Computed values

- CsLa2CuSeS3 in Cmcm: r2SCAN+rVV10 shifted to the HSE06 gap calculated excess of the optical onset over the energy gap 1.29 eV, photon energy at which the direct absorption coefficient reaches 10 μm⁻¹ 3.35 eV, α_dir(589 nm) 0.59 per μm, ideal solar cell efficiency η (thickness L = 0.5 μm, direct absorption) 9.8 %
- MgIn4S7 (magnesium indium sulfide) in P-3m1: r2SCAN+rVV10 shifted to the HSE06 gap calculated excess of the optical onset over the energy gap 0.44 eV, photon energy at which the direct absorption coefficient reaches 10 μm⁻¹ 3.27 eV, α_dir(589 nm) 0.68 per μm, ideal solar cell efficiency η (thickness L = 0.5 μm, direct absorption) 14.8 %
- CrSeBr in P3m1: r2SCAN+rVV10 shifted to the HSE06 gap calculated excess of the optical onset over the energy gap 0.53 eV, photon energy at which the direct absorption coefficient reaches 10 μm⁻¹ 2.73 eV, α_dir(589 nm) 0.00 per μm, ideal solar cell efficiency η (thickness L = 0.5 μm, direct absorption) 8.7 %
- CsKCo2Cl8 (cesium potassium cobalt chloride) in P-1: r2SCAN+U+rVV10 shifted to the HSE06 gap calculated excess of the optical onset over the energy gap 0.04 eV, photon energy at which the direct absorption coefficient reaches 10 μm⁻¹ 2.93 eV, α_dir(589 nm) 0.00 per μm, ideal solar cell efficiency η (thickness L = 0.5 μm, direct absorption) 9.7 %
- Sr2CaRhO6 (strontium calcium rhodium oxide) in P21/c: r2SCAN shifted to the HSE06 gap calculated excess of the optical onset over the energy gap 0.23 eV, photon energy at which the direct absorption coefficient reaches 10 μm⁻¹ 1.80 eV, α_dir(589 nm) 39 per μm, ideal solar cell efficiency η (thickness L = 0.5 μm, direct absorption) 26.1 %
- ICl3 in P-1: r2SCAN+rVV10 shifted to the HSE06 gap calculated excess of the optical onset over the energy gap 0.60 eV, photon energy at which the direct absorption coefficient reaches 10 μm⁻¹ 3.74 eV, α_dir(589 nm) 0.00 per μm, ideal solar cell efficiency η (thickness L = 0.5 μm, direct absorption) 3.9 %
- rhombohedral Sb2Te3 in R-3m: r2SCAN+rVV10 shifted to the HSE06 gap calculated excess of the optical onset over the energy gap 0.16 eV, photon energy at which the direct absorption coefficient reaches 10 μm⁻¹ 0.91 eV, α_dir(589 nm) 130 per μm, ideal solar cell efficiency η (thickness L = 0.5 μm, direct absorption) 10.8 %
- NaGeH in P21/m: r2SCAN shifted to the HSE06 gap calculated excess of the optical onset over the energy gap 0.07 eV, photon energy at which the direct absorption coefficient reaches 10 μm⁻¹ 1.83 eV, ideal solar cell efficiency η (thickness L = 0.5 μm, direct absorption) 15.8 %
- CuRhF6 (copper rhodium fluoride) in R-3: r2SCAN shifted to the HSE06 gap calculated excess of the optical onset over the energy gap 0.00 eV, photon energy at which the direct absorption coefficient reaches 10 μm⁻¹ 1.12 eV, α_dir(589 nm) 47 per μm, ideal solar cell efficiency η (thickness L = 0.5 μm, direct absorption) 29.8 %
- CsNaTcI6 (cesium sodium technetium iodide) in P312: r2SCAN+rVV10 shifted to the HSE06 gap calculated excess of the optical onset over the energy gap 0.04 eV, photon energy at which the direct absorption coefficient reaches 10 μm⁻¹ 2.34 eV, α_dir(589 nm) 0.00 per μm, ideal solar cell efficiency η (thickness L = 0.5 μm, direct absorption) 17.3 %
- BaPrTcN4 in P21/m: r2SCAN shifted to the HSE06 gap (remark: 4f levels left out) calculated excess of the optical onset over the energy gap 0.28 eV, photon energy at which the direct absorption coefficient reaches 10 μm⁻¹ 3.42 eV, α_dir(589 nm) 0.00 per μm, ideal solar cell efficiency η (thickness L = 0.5 μm, direct absorption) 4.9 %
- BaMnIrO6 (barium manganese iridium oxide) in P312: r2SCAN+U shifted to the HSE06 gap calculated excess of the optical onset over the energy gap 0.29 eV, photon energy at which the direct absorption coefficient reaches 10 μm⁻¹ 2.62 eV, α_dir(589 nm) 1.9 per μm, ideal solar cell efficiency η (thickness L = 0.5 μm, direct absorption) 16.4 %